Cd(NH3)2Cl2 in Cmm2 by r2SCAN+rVV10 => modulus of rigidity (G) 11 GPa, Young's modulus 29 GPa
La3Ga2AlCr2O12 in I41/acd by HSE06 hybrid DFT => theoretical minimum direct energy gap 4.54 eV, theoretical band gap with SOC 4.50 eV
ScTi2Os3 in P4/mmm, (110) surface by DFT (PBEsol) => work function Φ 4.51 eV
Y3InN3 in P4/mmm, spin-orbit: if heavy by anisotropic Eliashberg theory in r2SCAN => anisotropic Eliashberg Tc (r2SCAN, with any spin-orbit correction) 3.4 K